Within optB86b-vdW, ZrTe4 [P4/mcc] is found to have a density of 6.48 g/cm³, an energy above competing phases of 8 meV/atom and a states at Fermi level of 0.28 per eV per atom.
Within r2SCAN meta-GGA, intermetallic SrLaSn$_{6}$ [R$\bar{3}$m, rhombohedral] is found to have a density of 6.87 g/cm³, an energy above competing phases of 46 meV/atom, a cohesive energy of 3.59 eV/atom and a states at Fermi level of 0.53 per eV per atom.
Within r2SCAN+rVV10, the copper zirconium selenide Cu$_{2}$ZrSe$_{3}$ [C2/m, monoclinic] is found to have a density of 6.08 g/cm³, an energy above competing phases of -18 meV/atom and a cohesive energy of 4.60 eV/atom.
intermetallic TiMn [Pm$\bar{3}$m, cubic] was studied in revTPSS, where its density equals 6.56 g/cm³ and its states at Fermi level equals 1.00 per eV per atom.
intermetallic ZrAuGa [P$\bar{6}$m2, hexagonal] was studied in r2SCAN+rVV10, where its density equals 10.80 g/cm³, its energy above competing phases equals -33 meV/atom, its cohesive energy equals 4.93 eV/atom and its states at Fermi level equals 0.30 per eV per atom.
Within r2SCAN+U, LiFeGe$_{2}$O$_{6}$ [C2/c, monoclinic] is found to have a density of 4.43 g/cm³ and an energy above competing phases of 16 meV/atom.
intermetallic La$_{2}$Th$_{3}$ [R$\bar{3}$m, rhombohedral] was studied in r2SCAN+rVV10, where its density equals 9.87 g/cm³, its energy above competing phases equals 10 meV/atom, its cohesive energy equals 5.49 eV/atom and its states at Fermi level equals 1.32 per eV per atom.
Within r2SCAN meta-GGA, the thorium ruthenium boride ThRu$_{2}$B$_{2}$ [Fddd, orthorhombic] is found to have a density of 10.18 g/cm³, an energy above competing phases of -53 meV/atom, a cohesive energy of 6.81 eV/atom and a states at Fermi level of 0.28 per eV per atom.
the palladium gold hydride Pd$_{3}$Au$_{2}$H [Imm2, orthorhombic] was studied in r2SCAN meta-GGA, where its density equals 14.15 g/cm³, its energy above competing phases equals 6 meV/atom and its states at Fermi level equals 0.27 per eV per atom.
MoOF$_{3}$ [P2$_{1}$/c, monoclinic] was studied in r2SCAN meta-GGA, where its density equals 4.07 g/cm³, its energy above competing phases equals 33 meV/atom and its cohesive energy equals 4.78 eV/atom.
Ca$_{4}$Se$_{3}$S [R3m, rhombohedral] was studied in r2SCAN+rVV10, where its density equals 2.64 g/cm³, its energy above competing phases equals 355 meV/atom and its cohesive energy equals 4.52 eV/atom.
the titanium gallium antimonide Ti$_{10}$Ga$_{3}$Sb$_{3}$ [Fmm2, orthorhombic] was studied in DFT (PBEsol), where its density equals 6.50 g/cm³, its energy above competing phases equals -2 meV/atom and its states at Fermi level equals 0.75 per eV per atom.
the lithium strontium niobium oxide Li$_{2}$Sr$_{3}$Nb$_{4}$O$_{13}$ [I4/mmm, tetragonal] was studied in r2SCAN meta-GGA, where its density equals 5.21 g/cm³, its energy above competing phases equals 16 meV/atom, its cohesive energy equals 6.25 eV/atom and its states at Fermi level equals 0.16 per eV per atom.
Within r2SCAN meta-GGA, intermetallic Y$_{3}$Pd$_{2}$Au$_{3}$ [P4/mmm, tetragonal] is found to have a density of 10.76 g/cm³, a cohesive energy of 4.75 eV/atom and a states at Fermi level of 0.43 per eV per atom.
the thallium silver gallium selenide TlAg$_{2}$GaSe$_{4}$ [I$\bar{4}$, tetragonal] was studied in r2SCAN+rVV10, where its density equals 6.30 g/cm³, its energy above competing phases equals 27 meV/atom and its cohesive energy equals 3.18 eV/atom.
Within r2SCAN meta-GGA, the strontium bismuth oxide SrBi$_{2}$O$_{6}$ [P$\bar{3}$1m, trigonal] is found to have a density of 6.91 g/cm³, an energy above competing phases of 22 meV/atom and a cohesive energy of 4.06 eV/atom.
Within r2SCAN meta-GGA, intermetallic Sc$_{3}$Ni$_{2}$ [I4/mmm, tetragonal] is found to have a density of 4.73 g/cm³, an energy above competing phases of 34 meV/atom, a cohesive energy of 4.63 eV/atom and a states at Fermi level of 0.79 per eV per atom.
In experiments on MgGeO3 (ilmenite, R-3), the density is 4.97 g/cm³. clinopyroxene MgGeO$_{3}$ was studied in r2SCAN+rVV10, where its density equals 4.47 g/cm³, its energy above competing phases equals 3 meV/atom and its cohesive energy equals 5.29 eV/atom.
Ag2MgSiSe4 [I-4] was studied in r2SCAN meta-GGA, where its density equals 4.82 g/cm³, its energy above competing phases equals 17 meV/atom and its cohesive energy equals 3.40 eV/atom.
Ag2In2Te3Se [C2] was studied in r2SCAN+rVV10, where its density equals 5.89 g/cm³, its energy above competing phases equals 6 meV/atom and its cohesive energy equals 3.08 eV/atom.
Within optB86b-vdW, the barium gallium silicide Ba$_{4}$Ga$_{3}$Si [Pmm2, orthorhombic] is found to have a density of 4.89 g/cm³, an energy above competing phases of 40 meV/atom and a states at Fermi level of 1.20 per eV per atom.
intermetallic CsAu$_{2}$In$_{2}$ [C2/m, monoclinic] was studied in r2SCAN meta-GGA, where its density equals 8.37 g/cm³, its cohesive energy equals 2.79 eV/atom and its states at Fermi level equals 0.38 per eV per atom.
Within r2SCAN meta-GGA, Y4TiN5 [I4/mmm] is found to have a density of 5.76 g/cm³, an energy above competing phases of 120 meV/atom, a cohesive energy of 6.35 eV/atom and a states at Fermi level of 0.17 per eV per atom.
Within HSE06 hybrid DFT, TiSn9O20 [C2/m] is found to have a density of 6.71 g/cm³ and an energy above competing phases of 13 meV/atom.
the cobalt platinum oxide CoPt$_{3}$O$_{6}$ [Cmmm, orthorhombic] was studied in r2SCAN meta-GGA, where its density equals 11.03 g/cm³, its energy above competing phases equals 43 meV/atom and its cohesive energy equals 4.64 eV/atom.
Within r2SCAN meta-GGA, the barium zirconium niobium oxide Ba$_{4}$ZrNb$_{9}$O$_{18}$ [I4/mmm, tetragonal] is found to have a density of 6.78 g/cm³, an energy above competing phases of -4 meV/atom, a cohesive energy of 6.73 eV/atom and a states at Fermi level of 0.16 per eV per atom.
Ti3Pd4Zn4 [C2/m] was studied in r2SCAN meta-GGA, where its density equals 8.20 g/cm³, its energy above competing phases equals 162 meV/atom, its cohesive energy equals 3.68 eV/atom and its states at Fermi level equals 0.40 per eV per atom.
Within r2SCAN meta-GGA, RbYTe2 [P63/mmc] is found to have a density of 4.74 g/cm³, an energy above competing phases of -127 meV/atom and a cohesive energy of 4.01 eV/atom.
Within r2SCAN meta-GGA, the copper niobium oxide Cu$_{2}$Nb$_{4}$O$_{11}$ [Cc, monoclinic] is found to have a density of 5.31 g/cm³, an energy above competing phases of 41 meV/atom and a cohesive energy of 6.24 eV/atom.
When PbI2 (hexagonal, P-3m1) is measured, the density is 6160 kg/m³ (298 K). 4H-PbI2 [P63mc] was studied in optB86b-vdW, where its density equals 6.04 g/cm³ and its energy above competing phases equals -630 meV/atom.
Within HSE06 hybrid DFT, NdAgOS [P4/nmm, tetragonal] is found to have a density of 6.82 g/cm³ and an energy above competing phases of 34 meV/atom.
the lanthanum copper antimonide La$_{3}$Cu$_{3}$Sb$_{4}$ [I$\bar{4}$3d, cubic] was studied in r2SCAN meta-GGA, where its density equals 7.52 g/cm³, its energy above competing phases equals -5 meV/atom and its cohesive energy equals 4.32 eV/atom.